compound	system	functional	remark	log10(equilibrium coverage) of the molecularly adsorbed species at 250 °C, as a fraction of sites and with reactions neglected
bare Mo(110)	tricarbonyl(cycloheptatriene)molybdenum adsorbed on a full inhibitor layer of trimethoxy(propyl)silane (bound by Si(nPr)(OMe)3 → SiC5H13O2* + CH2O* + ½ H2; 2.0 per nm²), 1.54 nm² cell, gas at 10 Pa	transition-state theory on optB88-vdW//r2SCAN+rVV10	not checked against measurements; it binds more strongly between the inhibitors; with estimated vibrations	-5.9
OH-terminated amorphous SiO2 (4.1 OH nm⁻²)	bis(ethylcyclopentadienyl)ruthenium adsorbed on a full inhibitor layer of (dimethylamino)trimethylsilane (bound by SiMe3(NMe2) + H* → SiC3H9* + C2H7N; 2.8 per nm²), less one molecule per cell,, 1.45 nm² cell, gas at 10 Pa	transition-state theory on rev-vdW-DF2//r2SCAN+rVV10	not checked against measurements; one patch of a glass that a learned potential made; the slab has a lower form; with estimated vibrations	-8.6